Within PET-OMat-S (machine-learned potential), SnSi4C5 in #160 is found to have a mean atomic volume of 11.6 Å3/atom.